DFT results

crystal	system	theory	remark	result
V_O defect in the interface region of a-HfO2 on a-InGa3Zn2O8	5.8 Å into the amorphous HfO2 from interface 1, total charge +1, reaction: H in the O vacancy → the vacancy + H on a nearby anion	HSE06 + transition-state theory with a kT/h prefactor	one path at one site in one model; may include a change elsewhere in the stack; not checked against measurements	log10 of the zero-point-corrected forward rate per second (at 125 °C) -19.4; log10 of the zero-point-corrected forward rate per second (at 400 °C) -6.0
first transition state in the aqueous cleavage of the Si-C bond of Si(OH)3-CH2CH2SiH3 (a cluster model of SiC or SiCO) by OH⁻	3 further explicit waters, etchant at 1 mol/L, associative path; at this point: Si-O forms	ωB97M-V/SMD//B3LYP-D4	-	Si-C Wiberg bond order (bond to the leaving group) 0.73; intrinsic atomic orbital charge on the central Si 1.80 e; intrinsic atomic orbital charge on the leaving C -0.72 e; Si-O Wiberg bond order (forming bond) 0.23
amorphous InGaZnO4 (a-InGaZnO4)	In atom (neighbours O at 2.03, 2.13, 2.18 and 2.20 Å; nearest metal Zn at 3.03 Å; 1.82 Å from the defect) with the most spin in its sphere at an O vacancy (charge +1; the missing O was bonded to 2 In, 1 Ga and 1 Zn; nearest metals In at 1.8 Å, In at 2.1 Å, Ga at 2.1 Å, Zn at 2.7 Å and In at 3.1 Å)	r2SCAN	a learned potential made the glass	net s spin on the atom (in its PAW sphere) 0.079 electrons; net p spin on the atom (in its PAW sphere) 0.064 electrons; net d spin on the atom (in its PAW sphere) 0.008 electrons
amorphous SiO2 with 4.1 OH per nm²	HfCl4 adsorbed on a full inhibitor layer of (dimethylamino)trimethylsilane (bound by SiMe3(NMe2) + H* → SiC3H9* + C2H7N; 2.8 per nm²), 1.45 nm² cell	transition-state theory on r2SCAN+rVV10	not checked against measurements; one patch of a glass that a learned potential made; the slab has a lower form; with estimated vibrations	Arrhenius activation energy of molecular desorption (250 °C) 0.41 eV; log10 of the prefactor of molecular desorption in s⁻¹ (250 °C) 16.5; log10 of the rate constant of molecular desorption in s⁻¹ (150 °C) 11.5; log10 of the rate constant of molecular desorption in s⁻¹ (250 °C) 12.5; log10 of the rate constant of molecular desorption in s⁻¹ (350 °C) 13.1
H-covered Si(001)-2×1, with one C atom just under the site	reaction SiCl2(g) + H* → SiHCl2* (insertion in a surface bond) at a surface Si atom, 2.36 nm² cell	rev-vdW-DF2//r2SCAN+rVV10	not checked against measurements	adsorption energy before reaction (negative if bound) -0.47 eV; reaction energy (from the separated reactants to the product) -1.64 eV
antipolar orthorhombic (Pbca) HfO2 with Al on 12.5% of the cation sites and compensating vacancies on 3.12% of the O sites, with the dopants filling adjacent cation planes in turn, normal to the polar phase's a axis	Hf28Al4O62 supercell, cell shape and volume relaxed to zero stress	HSE06 on r2SCAN+rVV10 geometries	not checked against measurements	highest filled level relative to the polar Pca21 phase's (aligned at the anions) 0.09 eV; lowest empty level relative to the polar Pca21 phase's (aligned at the anions) -0.19 eV
N diffusion into the Ta(110) surface	nitrogen at 1.6 atoms per nm², moving from its lowest energy minimum at depths up to 2.15 Å to its lowest at depths of 2.15 to 4.3 Å	BEEF-vdW on rescaled rev-vdW-DF2 geometries	-	overall barrier (without zero-point energy) 1.54 eV
adsorbed Ti(NH2)Br on N/Ti-terminated TiN(100)	-	rev-vdW-DF2	-	net Bader charge on the adsorbate -0.07 e; work function change on adsorption (one adsorbate per 1.07 nm²) 0.28 eV; highest harmonic wavenumber of the adsorbate 3438 cm-1
Co(CO)4⁺ formation via neutral loss of SiCl3 from Co(SiCl3)(CO)4⁺ in the gas phase	-	ωB97M-V//ωB97X-D3(BJ)	not checked against measurements; the double hybrid and the other functionals disagree; a ground state's spin is unsure	dissociation energy at 0 K 1.64 eV
baddeleyite-type HfO2	interstitial C atom, charge +2, C1 symmetry, local vibrational mode: the highest of 3	r2SCAN	-	share of the mode's kinetic energy (on the defect's C) 0.64; share of the mode's kinetic energy (on an O 1.31 Å from the defect's C) 0.28; share of the mode's kinetic energy (on an O 1.33 Å from the defect's C) 0.08
amorphous In-Ga-Zn oxide (In:Ga:Zn = 1:2:1)	In atom (neighbours O at 2.07, 2.09, 2.14, 2.18 and 2.28 Å; nearest metal Ga at 2.88 Å; 2.44 Å from the defect) at interstitial H (charge +1; as a hydroxyl; nearest metals Zn at 2.4 Å, Ga at 2.4 Å, In at 2.4 Å, Ga at 2.8 Å and In at 2.8 Å)	r2SCAN ΔSCF	not checked against measurements; a learned potential made the glass; without the cell's charged background, about 0.2 eV higher per unit of positive charge	core-level In 3d binding-energy shift (relative to its element's mean in the defect-free film) 0.42 eV
gas-phase reaction OCHCHCO → CHCHO + CO	-	rev-vdW-DF2//PBE0-D3(BJ)	not checked against measurements; a species has a lower, rearranged form	reaction enthalpy at 298 K 350.5 kJ/mol
am-Al2O3 with a surface OH concentration of 7.2 per nm²	surface Al atom (bonded to 5 O; 2.0 Å below the adsorbate-free surface's top heavy atom) beside reacted Ta(NMe2)5 (turned into C10H31N5Ta (with H from the slab, on O)), coverage 0.45 × 10¹⁴ cm⁻²	PBEsol ΔSCF on r2SCAN+rVV10 geometries	its lab check passed, but had no case like this; one small patch, and a learned potential made the glass; the surface is metastable, as it has a lower form; other products may be lower	core-level Al 2p3/2 binding-energy shift (relative to the substrate's own line) 0.40 eV
(100) face of bare copper	ordered monolayer of the carboxylic acid C19H38O2 (R-COOH → RCOO* + ½ H2, R = octadecyl), molecular coverage 4.51 nm⁻², 2 per periodic cell	BEEF-vdW on rev-vdW-DF2 geometries	this kind of calculation missed its lab check; such changes were mostly too negative	change in work function on coating -0.60 eV
elementary step cyclo[C(CCH)CHCH(O)CHCH]* + O* -> cyclo[C(CC)CHCH(O)CHCH]* + OH* on the Ru(10-11) surface	-	rev-vdW-DF2	-	C-H distance in the transition state (breaking bond) 1.43 Å; H-O distance in the transition state (forming bond) 1.26 Å; magnitude of the transition state's imaginary frequency (rigid slab) 1663 cm-1; net Bader charge on the adsorbate in the transition state -2.08 e; zero-point correction to the forward barrier -0.15 eV
In-Ga-Zn oxide (amorphous, 2:1:1 metal atomic ratio)	In atom (bonded to 5 O; 3.80 Å from the defect) at an O vacancy holding one H (charge -1; as H on metal; the missing O was bonded to 2 In and 1 Ga; nearest metals In at 1.9 Å, Ga at 2.1 Å, In at 2.3 Å, Zn at 2.7 Å and Zn at 3.2 Å)	r2SCAN	not checked against measurements; a learned potential made the glass; it may ionize in a larger cell; metals trap two of the electrons, and in HSE06 such forms are almost never as stable as charge +1; without the cell's charged background, about 0.2 eV higher per unit of positive charge; with the core hole its sign may differ	initial-state In 1s binding-energy shift (relative to its element's mean in the defect-free film) 0.16 eV; initial-state In 1s binding-energy shift (relative to the same atom without the defect) 0.06 eV
wurtzite GaN with Mg on 8.33% of the cation sites and Hf on 8.33% of the cation sites	(0001) film at +2% biaxial strain, one quasi-random Ga40Mg4Hf4N48 cell	r2SCAN+rVV10	the same calculation in HSE06 missed its lab check	computed band gap (counting any defect levels) 2.06 eV
bare W(110)	reaction MoO2Cl2 → MoOCl2* + O* at a full inhibitor layer of acetylacetone (enol) (bound by Hacac → C5H7O2* + ½ H2; 2.7 per nm²), 1.48 nm² cell, gas at 10 Pa	transition-state theory on optB88-vdW//r2SCAN+rVV10	not checked against measurements; from a constrained structure, not a true saddle; the rate leaves out the wait in a deeper state, so may be far too fast; the top may be a constrained point on the way into the layer; with estimated vibrations	log10 of the net rate per site in s⁻¹, ignoring competing reactions (250 °C) 0.0; log10 of the net rate per site in s⁻¹, ignoring competing reactions (400 °C) -0.1; log10 of the net rate per site in s⁻¹, ignoring competing reactions (550 °C) -0.2
an isolated pair of neutral Na and Rb atoms	lowest electronic state found, relative to the separate atoms	scalar-relativistic Hartree-Fock	not checked against measurements	interaction energy (1.1 Å apart) 58.66 eV; interaction energy (1.2 Å apart) 42.32 eV; interaction energy (1.3 Å apart) 30.54 eV; interaction energy (1.4 Å apart) 21.97 eV; interaction energy (1.5 Å apart) 15.81 eV; interaction energy (1.6 Å apart) 11.44 eV
the gas-phase ion-pair formation e⁻ + PbCl2 → PbCl⁺ + Cl⁻ + e⁻	-	ωB97M-V//ωB97X-D3(BJ)	not checked against measurements	thermochemical threshold energy at 0 K 7.21 eV
amorphous In-Ga oxide (In:Ga = 1:1)	O atom (bonded to 2 In and 1 Ga; to 2 In and 2 Ga without the defect; 3.63 Å from the defect) at interstitial H (charge +1; as a hydroxyl; nearest metals Ga at 2.5 Å, Ga at 2.7 Å, In at 2.7 Å, In at 2.7 Å and Ga at 2.8 Å)	LAK on r2SCAN geometries	such values missed their lab check; a learned potential made the glass	quadrupole coupling C_Q of ¹⁷O -3.24 MHz
lattice diffusion of F in fcc Al	-	PBEsol	the same calculation in r2SCAN missed its lab check	migration barrier of the pair of substitutional F and a vacancy on Al sites 0.84 eV; migration barrier of the interstitial F 0.49 eV
reactant complex of the gas-phase reaction CoCp(CO) + cyclo[NHSiH2NHSiH2] → CoH(cyclo[NSiH2NHSiH2])Cp(CO)	triplet; second reactant: a molecular model of a silazane ring of two Si; surface modeled: silicon nitride	PW6B95-D3(BJ)//ωB97X-D3(BJ)	not checked against measurements; a structure keeps a stray imaginary mode	enthalpy at 298 K relative to the separated reactants -44.2 kJ/mol
Sb in place of one Rh atom 4.5 Å below the stepped Rh(211) surface	-	RPBE on rescaled rev-vdW-DF2 geometries	the same calculation in rev-vdW-DF2 missed its lab check on pure metals	substitution energy (Sb taken from gaseous SbH3 minus 3/2 H2, Rh returned to solid Rh) -1.20 eV
otherwise H-passivated Si(001)-(2×1) surface	band of the bend of CH bonded to C and Si (the highest in wavenumber of 3 such; one mode per cell) at the reacting site after the step C2H2(g) → C2H2* (at the two atoms of one dimer (bare Si and bare Si)), 2.4 nm² supercell	r2SCAN+rVV10	not checked against measurements; this method's intensities are noisy on Si and Ge, and weak ones by twofold or more; the product may have lower forms	infrared intensity (per cell, field normal to the surface) 0.2 km/mol
gas-phase formation of NH3⁺ from Mo(NH3)⁺ by elimination of atomic Mo	-	ωB97M-V//ωB97X-D3(BJ)	not checked against measurements	dissociation energy at 0 K 5.06 eV
dissociative electron attachment to gas-phase GaHCl2 yielding GaCl2⁻ + H	-	ωB97M-V//ωB97X-D3(BJ)	not checked against measurements	thermochemical threshold energy at 0 K 0.16 eV
hydrogen interstitial close to the amorphous HfO2/amorphous InGaZnO4 interface	1.0 Å from interface 2 in a-InGaZnO4, bonded to 1 O for q = +1 and to 1 Hf + 2 Zn for q = -1	HSE06	one site in one model	net spin moment (charge state -1) 0.00 μB; length of the H atom's shortest bond, to Zn (charge state -1) 1.723 Å; intrinsic atomic orbital (IAO) charge of the H atom (charge state -1) -0.56 e
wurtzite Zn0.67Mg0.33O:Ce with 2.08% cation-site substitution and 2.08% of cation sites vacant for charge compensation	fully relaxed, single Zn30Mg16CeO48 SQS	r2SCAN+rVV10	-	volume per cation site 23.49 Å³; c/a ratio 1.602; mean internal parameter u 0.3797
vapor-phase conversion of TaBr5 and SiH2Cl2 into TaHBr4 and SiHBrCl2 by exchange of ligands	-	r2SCAN-D4//ωB97X-D3(BJ)	not checked against measurements	activation enthalpy at 298 K (from separated reactants, singlet path) 63.9 kJ/mol
gaseous Ge(OiPr)4	-	PBE0-D3(BJ)	-	Ge-O distance (centre to ligand) 1.751 Å; intrinsic atomic orbital charge on the central Ge 1.63 e; Bader charge on the central Ge 2.49 e
Al at the Σ13 (431)[-111] STGB in bcc Mo	one solute per 1.01 nm² of boundary area	r2SCAN	not checked against measurements	free-surface segregation energy from a substitutional site in bulk Mo (negative if bound) (solute at its most stable site on either fracture surface) -0.97 eV